At the DFT (PBEsol) level, WNiB (Cmcm) shows a total magnetic moment per atom of 0.00 μB/atom.
According to r2SCAN+rVV10, PbPoSe3 (R3m) has a total magnetic moment per atom of 0.00 μB/atom.
According to optB88-vdW, SnBi3Sb6 (R3m) has a total magnetic moment per atom of 0.00 μB/atom.
According to r2SCAN meta-GGA, Be5Si2N6 (Pmm2) has a total magnetic moment per atom of 0.00 μB/atom.
According to PBE0, AlB3O6 (P63/m) has a total magnetic moment per atom of 0.00 μB/atom.
At the r2SCAN meta-GGA level, FeRu2Al4Si (P4/mmm) shows a total magnetic moment per atom of 0.00 μB/atom.
At the r2SCAN meta-GGA level, DyTm3Hg4 (Im-3m) (remark: 4f moments left out) shows a total magnetic moment per atom of 0.00 μB/atom.
According to r2SCAN meta-GGA, BaAg6Al2 (C2/m) has a total magnetic moment per atom of 0.00 μB/atom.